First-principles data

crystal  space group  case  method  remark  result
low quartz (silicon dioxide)  -  O$_{\mathrm{i}}$, charge +1, spin 1/2, about C1 symmetry  r2SCAN on HSE06 geometries  -  net spin on all the O atoms 1.01 electrons; net spin on all the Si atoms -0.01 electrons
ZrSiO4  I41/amd  vacancy of Si, charge -3, spin 1/2, about Cs symmetry  HSE06  this charge is never the stable one  net spin on all the O atoms 1.00 electrons; net spin on all the Si atoms 0.01 electrons; net spin on all the Zr atoms -0.01 electrons
zinc(II) oxide  -  V$_{\mathrm{O}}$-V$_{\mathrm{O}}$ complex, charge +1, spin 1/2, about C1 symmetry  HSE06  this charge is never the stable one  net spin on all the O atoms 0.30 electrons; net spin on all the Zn atoms 0.70 electrons
anatase TiO2  I41/amd  vacancy of Ti, charge 0, spin 1, about C1 symmetry  r2SCAN on HSE06 geometries  the state is in doubt  net spin on all the O atoms 1.99 electrons; net spin on all the Ti atoms 0.01 electrons
rutile stannic oxide  P4$_{2}$/mnm  V$_{\mathrm{Sn}}$, charge -3, spin 1/2, about C1 symmetry  DD-PBE0 on HSE06 geometries  -  net spin on all the O atoms 1.01 electrons; net spin on all the Sn atoms -0.01 electrons
diamond cubic Si  Fd-3m  Pt on Si's site next to interstitial O, charge +1, spin 1/2, about Cs symmetry  r2SCAN on HSE06 geometries  probably depends on the cell's size  net spin on all the O atoms 0.01 electrons; net spin on all the Pt atoms 0.14 electrons; net spin on all the Si atoms 0.85 electrons
baddeleyite (zirconium oxide)  -  V$_{\mathrm{O}}$, charge -1, spin 1/2, on the O site with 4 Zr at a mean 2.21 Å, about C1 symmetry  DD-PBE0 on HSE06 geometries  -  net spin on all the O atoms 0.27 electrons; net spin on all the Zr atoms 0.73 electrons
bixbyite yttrium(III) oxide  -  V$_{\mathrm{O}}$-V$_{\mathrm{O}}$ complex, charge +1, spin 1/2, about C2 symmetry  PBEsol on HSE06 geometries  -  net spin on all the O atoms 0.18 electrons; net spin on all the Y atoms 0.82 electrons
tetragonal SrTiO3  I4/mcm  vacancy of O next to a vacancy of Ti, charge -1, spin 1/2, on the O site with 4 Sr and 2 Ti at a mean 2.49 Å, about C1 symmetry  r2SCAN on HSE06 geometries  this charge is never the stable one; some of the distortion may be the host's own  net spin on all the O atoms 1.05 electrons; net spin on all the Sr atoms -0.01 electrons; net spin on all the Ti atoms -0.04 electrons